Computed values

With r2SCAN meta-GGA, we obtain for monoclinic Nd5GaGe2O13 in P21/m, no. 11 a heat of formation of -3.03 eV per atom. Calculations on trigonal Zr3FeAl5 in P-3m1, no. 164 with r2SCAN meta-GGA yield a D_calc of 4.98 g/cm³, an energy relative to competing phases of -2 meV atom⁻¹, a cohesion energy of 4.95 eV per atom and a N(EF) of 0.69 per eV per atom. With r2SCAN meta-GGA, we obtain for Zn4BeS5 in I-4m2 a vertical energy gap from the conduction band edge to the next band up of 0.47 eV, a minimum energy spacing between the highest and second-highest valence bands near the band edge of 0.00 eV, a smallest principal effective mass of holes of 0.66 mₑ, an effective hole mass mh* along the direction of largest mass of 0.89 mₑ, a magnitude of the exchange splitting of the valence band edge of 0.00 eV and an energy separation between the highest and second-highest valence bands at the VBM k-point of 0.00 eV. With HSE06 hybrid DFT, we obtain for cubic Cu6CdAl8ThO24 in Pm-3, no. 200 a calculated band gap of 2.72 eV. Calculations on hexagonal Ca4Fe6Ni5 in P-62m, no. 189 with r2SCAN meta-GGA yield a net magnetization of 1.28 μ_B/atom. With r2SCAN meta-GGA, we obtain for the (10-11) surface of ScInTeO6 in P321 (remark: may be polar) a surface formation energy of 1.31 J m-2. With r2SCAN+U, we obtain for tetragonal BaLa2MnO5 (112) in I4/mcm, no. 140 a surface formation energy of 0.95 J m-2. Calculations on hexagonal Hf2NbC3 (10-10) in P63mc, no. 186 with r2SCAN meta-GGA yield an electron work function of 3.41 eV.